According to RPBE on rescaled r²SCAN geometries, an isolated 0.66 nm thick (100) slab of CoSi (space group P2_13) (12 atomic layers, both faces Co/Si-terminated and cut 0.87 Å above the next Co/Si layer, with 5.2 O atoms/nm² adsorbed in an ordered layer on the top face) (remark: not checked against measurements) has a surface binding energy per adsorbed O atom with respect to ½ O2 (negative if favourable, not ZPE-corrected) of -2.37 eV.

At the r2SCAN level, yttrium incorporated on the zirconium sublattice neighboring hydrogen in an interstitial position in HfZrO4 (space group Pc) (polar orthorhombic phase, Hf and Zr in alternate (001) planes, charge 0, C1 symmetry, local vibrational mode: the highest of 3, mainly a stretch of O-H) shows a harmonic wavenumber of 3574 cm⁻¹, a harmonic vibrational frequency of the deuterated defect (H → D) of 2599 cm⁻¹ and a harmonic vibrational frequency with ¹⁸O substituted for ¹⁶O at an O site 0.97 Å from the defect H atom of 3563 cm⁻¹.

According to LAK on r²SCAN geometries, an O atom (bonded to 3 Ga at 1.89 to 1.91 Å) in amorphous In-Ga-Zn oxide (In:Ga:Zn = 1:3:6) (defect-free, quenched sample 4) (remark: such values missed their lab check; a learned potential made the glass) has a NQCC C_Q for ¹⁷O of 5.43 MHz.

According to PBE0-D3(BJ)//ωB97X-D3(BJ), the gas-phase bond fission of SeCl4 yielding SeCl3 + Cl (remark: not checked against measurements) has an energy required to break the bond at T = 0 K of 1.87 eV.